Simulation summary

tetragonal UCuAsN [P4/nmm] was studied in r2SCAN meta-GGA, where its resistivity–mean free path product along the worst axis equals 53.2 ×10⁻¹⁶ Ω m² and its current spin polarisation P equals 5 %.
Within r2SCAN meta-GGA, tetragonal Ca5Cu2Ga intermetallic [I4/mcm] is found to have a calculated Eg of 0.00 eV.
orthorhombic CrRh6Al5 intermetallic [Immm] was studied in r2SCAN meta-GGA, where its resistivity–mean free path product along the worst axis equals 41.6 ×10⁻¹⁶ Ω m².
Within r2SCAN meta-GGA, orthorhombic barium neptunium fluoride (BaNp2F11) [Ibam] is found to have a formation energy per atom of -3.88 eV per atom.
Within r2SCAN meta-GGA, CuInSeS [I212121] is found to have an In quadrupolar coupling magnitude of 23.7 MHz, a highest In NQR frequency of 3.87 MHz, an electric field gradient (EFG) Vzz at selenium nuclei of -15.8 ×10²¹ V/m², an asymmetry parameter η of the Se EFG tensor of 0.57, an electric field gradient (EFG) Vzz at sulfur nuclei of -6.53 ×10²¹ V/m² and an asymmetry parameter η of the S EFG tensor of 0.52.
Within r2SCAN meta-GGA, ThNiSi [I41md] is found to have a resistivity–mean free path product along the worst axis of 22.0 ×10⁻¹⁶ Ω m².
monoclinic calcium actinium aluminum sulfide (CaAcAlS4) [P2_1/m] was studied in r2SCAN meta-GGA, where its electron DOS effective mass equals 0.51 m_0, its effective DOS Nc (T = 300 K) equals 9e+18 cm^-3, its energy difference between the first and second conduction bands equals 1.05 eV, its effective hole mass equals 0.87 m_0, its density of states effective mass of holes equals 1.4 m_0 and its hole effective density of states (Nv) at room temperature equals 4.2e+19 cm^-3.
As measured, BaFeSi4O10 (gillespite, P4/ncc) has a refractive index of 1.619 (at 589 nm, along c) and a size of the birefringence of 0.002 (single crystal, at 589 nm). orthorhombic BaFeSi4O10 [P2_12_12] was studied in r2SCAN+U shifted to the HSE06 gap, where its static index of refraction (electronic only) equals 1.62, its electronic contribution to the dielectric constant equals 2.63, its refractive index n (λ = 589 nm) equals 1.64, its static electronic birefringence equals 0.013, its Δn(589 nm) equals 0.015 and its V-number equals 56.
The 121Sb Mössbauer resonance in rhombohedral barium copper antimonide (BaCu4Sb2) [R-3m] was studied in r2SCAN meta-GGA, where its Sb isomer shift relative to InSb equals 1.47 mm/s, its quadrupolar coupling constant at the Sb nucleus equals 0.74 mm/s, its electric field gradient (EFG) Vzz at antimony nuclei equals -1.68 ×10²¹ V/m² and its asymmetry parameter η of the Sb EFG tensor equals 0.00.
triclinic C24H16Cd2N18 [P-1] was studied in r2SCAN+rVV10 shifted to the HSE06 gap, where its static index of refraction (electronic only) equals 1.95, its electronic contribution to the dielectric constant equals 3.79, its refractive index n (λ = 589 nm) equals 2.05, its static electronic birefringence equals 0.481, its Δn(589 nm) equals 0.561 and its photon energy hν at the 1 per micron onset of direct absorption equals 2.84 eV.
orthorhombic tantalum copper germanide (TaCuGe) [Pnma] was studied in r2SCAN meta-GGA, where its electric field gradient (EFG) Vzz at tantalum nuclei equals 5.14 ×10²¹ V/m², its asymmetry parameter η of the Ta EFG tensor equals 0.31, its Ta quadrupolar coupling magnitude equals 394 MHz, its highest Ta NQR frequency equals 83.7 MHz, its electric field gradient (EFG) Vzz at copper nuclei equals 1.39 ×10²¹ V/m² and its asymmetry parameter η of the Cu EFG tensor equals 0.52.
Within r2SCAN meta-GGA, orthorhombic sodium actinium indium sulfide (Na2AcInS4) [Imma] is found to have an atomic volume of 24.3 Å3/atom.
BaAg4Sn6 [P-6m2] was studied in r2SCAN meta-GGA, where its CIELAB lightness L* equals 88, its CIELAB red-green coordinate a* equals 1, its b* coordinate in CIELAB colour space equals 2 and its chroma C* equals 2.
The 119Sn Mössbauer resonance in hexagonal titanium tin oxide (Ti5Sn3O) [P6_3/mcm] was studied in r2SCAN meta-GGA, where its Sn Mössbauer isomer shift with respect to CaSnO3 or SnO2 equals 1.69 mm/s, its electric quadrupole splitting at the tin nucleus equals 1.44 mm/s, its electric field gradient (EFG) Vzz at tin nuclei equals -15.8 ×10²¹ V/m² and its asymmetry parameter η of the Sn EFG tensor equals 0.77.
cubic quadruple perovskite CaMn7O12 was studied in r2SCAN+U, where its μ_O equals -0.04 Bohr magnetons.
rhombohedral thallium barium oxide (Tl4Ba3O9) [R3] was studied in r2SCAN shifted to the HSE06 gap, where its static index of refraction (electronic only) equals 2.38, its electronic contribution to the dielectric constant equals 5.64, its refractive index n (λ = 589 nm) equals 2.69, its static electronic birefringence equals 0.040, its Δn(589 nm) equals 0.184 and its photon energy hν at the 1 per micron onset of direct absorption equals 1.72 eV.
Cs2IrI2Cl4 [I4/mmm] was studied in r2SCAN+rVV10, where its ⟨V_Bader⟩(Cs) equals 36.2 Å3, its ⟨V_Bader⟩(Ir) equals 15.5 Å3, its ⟨V_Bader⟩(I) equals 40.9 Å3 and its ⟨V_Bader⟩(Cl) equals 28.8 Å3.
Within r2SCAN+rVV10, rhombohedral barium cadmium indium chloride (BaCdIn2Cl6) [R-3] is found to have a formation energy per atom of -1.66 eV per atom.
FrBiHgTe3 [Cmcm] was studied in r2SCAN+rVV10, where its energy above hull (E_hull) equals 0.0 meV per atom, its mass density equals 7.37 g/cm3 and its formation energy with SOC equals -0.525 eV per atom.
Within r2SCAN+rVV10, orthorhombic RbH2SeI [Pmma] is found to have a ⟨V_Bader⟩(Rb) of 30.1 Å3, a ⟨V_Bader⟩(H) of 7.8 Å3, a ⟨V_Bader⟩(Se) of 37.7 Å3 and a ⟨V_Bader⟩(I) of 55.9 Å3.
Within r2SCAN meta-GGA, tetragonal Zr4PdZn3 intermetallic [P4/mmm] is found to have an ε″ (interband, 3 eV) of 12 and an ε″ (interband, 5 eV) of 7.6.
monoclinic Na6HCl5 [C2/m] was studied in r2SCAN meta-GGA, where its energy above hull (E_hull) equals 21 meV per atom, its E_coh equals 3.05 eV per atom and its mass density equals 2.08 g/cm3.
monoclinic molybdenum manganese boride (MoMn3B4) [Pm] was studied in r2SCAN meta-GGA, where its magnetic moment per atom equals 0.91 μB/atom.
Within r2SCAN meta-GGA, orthorhombic CaPd2SbH [Cmcm] is found to have an electric field gradient (EFG) Vzz at calcium nuclei of 0.73 ×10²¹ V/m², an asymmetry parameter η of the Ca EFG tensor of 0.07, a Ca quadrupolar coupling magnitude of 0.716 MHz, a highest Ca NQR frequency of 0.153 MHz, an electric field gradient (EFG) Vzz at palladium nuclei of -4.66 ×10²¹ V/m² and an asymmetry parameter η of the Pd EFG tensor of 0.56.